DFT results

crystal & space group & case & theory & remark & result \\
\hline
ordered Hf$_{0.5}$Zr$_{0.5}$N(11$\bar{2}$0) surface & P$\bar{6}$m2 & 7.9 Å thick layer & optB88-vdW & doubtful: it includes the strain energy of another functional's geometry & surface energy 2.83 J/m² \\
InAgSe$_{2}$ & P4/nmm & neutral Ag vacancy, 32 atoms/cell & PBEsol & - & mean outward shift of the defect site's first shell of neighbours 0.123 Å; largest shift of a host atom 0.191 Å \\
ordered In$_{0.5}$Ga$_{0.5}$As$_{0.5}$Sb$_{0.5}$ & R3m & - & PBE & - & lattice constant a 4.385 Å; lattice constant c 21.67 Å; density 5.264 g/cm³; mean distance to the nearest neighbour 2.654 Å; shortest distance between two atoms 2.629 Å \\
PbCoNb & F$\bar{4}$3m & - & PBEsol & - & volume 17.8 Å³ per atom \\
AlYScN$_{3}$ & P3m1 & Pb replacing Y, 1/4 substitution & PBE & doubtful: the moment doesn't fit the electron count, so bands are partly filled on this k-mesh & net spin moment of the cell 0.567 μB; largest spin moment on one atom 0.101 μB \\
MnP-type CrP(0 0 1) surface & - & 5.9 Å thick layer & LDA & doubtful: it includes the strain energy of another functional's geometry & surface energy 2.92 J/m² \\
MnRb$_{2}$S$_{2}$ & Ibam & Ba replacing Rb, 25% Ba-doped & HSE06 & - & calculated widest gap near the Fermi level 1.868 eV; calculated gap between filled and empty levels 0.265 eV; net spin moment of the cell 9 μB; largest spin moment on one atom 4.114 μB \\
MnHgSSe & P3m1 & (11-20) surface, 8.3 Å film & PBE & - & electron affinity 4.60 eV \\
cubic CsPbCl3 & Pm-3m & - & r2SCAN & - & hole mass (harmonic mean over directions) 0.213 m_e \\
Zr$_{2}$N$_{2}$O & P2$_{1}$/m & neutral Zr vacancy (4-fold site), 40 atoms/cell & PBE & - & net spin moment of the cell 1.997 μB; largest spin moment on one atom 0.558 μB \\
MoWCo4 & F-43m & neutral Co-on-Mo antisite, 24-atom cell & PBEsol & - & density of states within about 0.4 eV of the Fermi level 1.524 states/eV per atom; spin polarisation near the Fermi level -19.25 %; net spin moment of the cell 9.463 μB; largest spin moment on one atom 1.228 μB \\
Ta$_{3}$TiC$_{3}$ & R3m & P replacing C (site 1 of 3), 4.76% P-doped & LDA & - & lattice constant a 3.086 Å; lattice constant c 30.01 Å; mean distance from the doped site to its 6 nearest neighbours 2.330 Å; change in volume per atom 1.649 % \\